Computed values

| Compound | Space group | System | Method | Remark | Result |
|---|---|---|---|---|---|
| sodium osmium chloride (Na2OsCl6) | R-3 | -1.5% biaxial strain parallel to (0001), zero out-of-plane strain | HSE12s | - | net magnetic moment μ 0.22 μ_B/atom |
| C8H7NS2 | P21 | - | r²SCAN+D3(BJ) | doubtful | direction-averaged hole mass m_h (harmonic mean) 3.886 m_e |